DFT results

We ran r2SCAN+rVV10 on the (110) surface of AgInSiSe4 (I-4) (ending in half a plane of Se over In and, on the other side, ending in half a plane of Se over Se and AgSi) and found that its average surface energy is 0.75 J m-2 and its half the trace of the mean surface stress tensor (tensile positive) is 0.3 N/m. When the RhBO3 (10-11) surface (R-3c) (outermost layer a half layer of BO, subsurface O) is calculated with r2SCAN, the average surface energy is 2.20 J m-2, the energy of occupied surface states above the valence band maximum is 0.78 eV, the offset of the empty surface band minimum below the bulk CBM is 0.70 eV and the half the trace of the mean surface stress tensor (tensile positive) is -1.3 N/m. When the (100) surface of CaRhIn4 (Pmma) (ending in In over In and CaRhIn and, on the other side, ending in In over CaRhIn) is calculated with r2SCAN, the average surface energy is 1.03 J m-2 and the half the trace of the mean surface stress tensor (tensile positive) is 0.4 N/m. When the Ca3Ni4Si4 (100) surface (I-43m) (outermost layer 3 Ca, subsurface 2 Ni and, on the other side, outermost layer 2 Ni, subsurface 2 Si) is calculated with r2SCAN, the average surface energy is 1.48 J m-2 and the half the trace of the mean surface stress tensor (tensile positive) is 0.5 N/m. We ran r2SCAN on the Ni4Ge3Si (001) surface (Pm) (outermost layer Ge, subsurface Ni, Ni and Ge and, on the other side, outermost layer Ge, subsurface Ni, Ni and Si) and found that its average surface energy is 1.44 J m-2 and its half the trace of the mean surface stress tensor (tensile positive) is 1.1 N/m. We ran r2SCAN on the YRh3O6 (001) surface (Cmmm) (outermost layer YRhO4, subsurface Rh2O2 and, on the other side, outermost layer Rh2O2, subsurface YRhO4) and found that its average surface energy is 1.54 J m-2 and its half the trace of the mean surface stress tensor (tensile positive) is 0.1 N/m. We ran r2SCAN on the Sr2MgZn4Sn3 (100) surface (P-4m2) (outermost layer SrMgZn2Sn, subsurface SrZn2Sn2 and, on the other side, outermost layer SrZn2Sn2, subsurface SrMgZn2Sn) and found that its average surface energy is 0.78 J m-2 and its half the trace of the mean surface stress tensor (tensile positive) is 1.1 N/m. We ran r2SCAN on the (001) surface of Y5Mg13Cu5 (Cmcm) (ending in Mg over Mg and Mg) and found that its average surface energy is 0.95 J m-2 and its half the trace of the mean surface stress tensor (tensile positive) is 0.2 N/m.